YAgZnP2 (P3m1)
functional: DFT-PBE
hole mass (harmonic mean over directions): 0.173 m_e

Mg2Cd2Se3Te (P3m1)
functional: DFT (LDA)
mean electron mass: 0.10 electron masses

W2S3Te (P3m1), -1.2% uniaxial strain along [1-100]
functional: PBE+D3(BJ)
hole mass (harmonic mean over directions): 0.797 m_e
energy relative to the unstrained cell: 1.949 meV/atom
uniaxial stress, positive in tension: -2.700 GPa

CoTlKO2 (C2/c, No. 15)
functional: PBE+U
energy of formation: -1.18 eV per atom